With DFT (r2SCAN), we obtain for V8CN2 in C2/m (remark: metallic, and in good metals electrons carry most of the heat) a Pugh's ratio B/G of 2.28, a longitudinal wave velocity of 8.05 km s⁻¹, a S-wave velocity VS of 4.24 km s⁻¹, a Debye velocity of 4.74 km s⁻¹, a Debye temperature (ΘD) of 630 K and a minimum lattice thermal conductivity of 1.8 W/m·K.
With DFT (r2SCAN), we obtain for Pd5Pt5In2 in C2/m, #12 a lightness (L*) of 84, a CIELAB a* (+ red, − green) of 0.00, a color parameter b* of 4 and a C* value in CIELAB color space of 4.
Calculations on Cs2BaI2Cl2 in I4/mmm, #139 with r2SCAN shifted to the HSE06 gap + SOC yield a long-wavelength limit of the optical refractive index n∞ of 1.69, a high-frequency dielectric constant ε∞ of 2.87, a n(589 nm) of 1.73, a Δn(λ → ∞) of 0.041, an optical birefringence at 589 nm of 0.047 and a V-number of 28.
Calculations on Sc3Ir2In3 in P-62m, #189 with DFT (r2SCAN) yield an avg. Bader charge (Sc) of 1.56 e, an avg. Bader charge (Ir) of -1.86 e and an avg. Bader charge (In) of -0.33 e.
Calculations on TiV2Pd9 in P4/mmm, #123 with DFT (r2SCAN) yield a heat of formation of -0.4 eV atom⁻¹.
With DFT (r2SCAN), we obtain for SrLa2Mn6Ge6 in I4/mmm a bulk elastic modulus of 72 GPa.
Calculations on Li5Ni7O12 in C2, #5 with r2SCAN+U yield an n-type DOS effective mass of 4.8 m0, an effective conduction band density of states (300 K) of 2.6e+20 cm⁻³, an energy distance to the next-lowest conduction band with the same spin orientation of 0.39 eV, an exchange splitting between the conduction band minima of the two spin channels of 0.09 eV, an effective mass (holes) of 1.9 m0 and a density-of-states mass md* for holes of 2.6 m0.
Calculations on NbAuZnGa in Pmmm with DFT (r2SCAN) yield a density of states at the Fermi level with spin-orbit coupling of 0.36 per eV per atom.